Simulation summary

Formula  Symmetry  Theory  Result
Ru2Ga3  I4/mmm  GGA-PBEsol  elastic stiffness constant C33 287.2 GPa; elastic stiffness constant C44 64.51 GPa; unscreened plasma energy averaged over polarisation directions 4.484 eV; in-plane Drude plasma frequency 4.825 eV; unscreened plasma frequency along c 3.709 eV; (ρλ)_avg over directions 13.31 10⁻¹⁶ Ω m²
PbGe3  R-3m  DFT-LDA  elastic stiffness constant C33 113.5 GPa; elastic stiffness constant C44 31.00 GPa; isotropic Poisson ratio (VRH) 0.247; longitudinal sound speed in the polycrystalline material 3.843 km/s; transverse sound velocity vt of the polycrystalline aggregate 2.227 km/s; Debye temperature (elastic) 250.1 K